Simulation summary

- amorphous SiO2 surface with an OH density of 4.1 nm⁻², reaction O-[C5H13O2Si]* + Hf(MeCp)2Me(OMe) → O-Hf(MeCp)2(OMe)* + [C5H13O2Si]Me (Hf(MeCp)2Me(OMe) = methoxo(methyl)bis(methylcyclopentadienyl)hafnium) at a full inhibitor layer of trimethoxy(propyl)silane (bound by Si(nPr)(OMe)3 + H* → SiC5H13O2* + CH4O; 2.8 per nm²), less one molecule per cell,, 1.45 nm² surface unit cell, gas-phase pressure of 10 Pa: transition-state theory on rev-vdW-DF2//r2SCAN+rVV10 (remark: not checked against measurements; a spectator ligand has slipped on or left its metal; an unconfirmed saddle; one patch of a glass that a learned potential made; the slab has a lower form; with estimated vibrations) log10 of the rate constant of the reaction from the adsorbed state in s⁻¹ (250 °C) -11.4